First-principles data

clean Mo(110), surface Mo atom (bonded to 2 H and 10 Mo, and to S of the adsorbate; 0.1 Å above the adsorbate-free surface's top heavy atom) beside reacted H2S (split into S (on Mo) and 2 × H (on Mo)), adsorbed at a surface density of 0.89 × 10¹⁴ per cm² | RPBE ΔSCF on r²SCAN+rVV10 geometries (remark: other products may be lower) | Mo 3d5/2 core-level binding energy relative to E_F (calibrated against one experimental peak) 227.96 eV | Mo 3d5/2 binding energy shift relative to the substrate peak 0.06 eV